crystal	system	theory	remark	segregation energy relative to the film center (negative if favorable) [eV per La]
freestanding (111)-oriented Hf<sub>0.5</sub>Zr<sub>0.5</sub>O<sub>2</sub> thin film 6 cation layers thick, cut from the ferroelectric orthorhombic Pca2_1 phase	polar axis c, Hf and Zr in alternate planes, with 1 × (OH⁻ added on the positive face and H⁺ added on the negative face), doped with 2 La for Hf and 1 O vacancy per 45 Å² cell, dopants in the outermost cation layer at the polarization's negative face	r2SCAN+rVV10	this method missed its lab check; the doped film is only metastable with the dopants in the middle	-1.110